A neutral In atom on Si's site in H-covered Si(001)-2×1, strained by −3.0% in its plane (2.22 nm² cell) was studied in r²SCAN+rVV10, where its Hirshfeld charge of the In atom (in the top atomic layer) equals 0.19 e, its Hirshfeld charge of the In atom (in the second atomic layer) equals 0.10 e, its Hirshfeld charge of the In atom (in the third atomic layer (between the dimer rows)) equals 0.11 e, its Hirshfeld charge of the In atom (in the third atomic layer (under a dimer row)) equals 0.10 e, its Hirshfeld charge of the In atom (in the fourth atomic layer (between the dimer rows)) equals 0.10 e and its Hirshfeld charge of the In atom (in the fourth atomic layer (under a dimer row)) equals 0.09 e.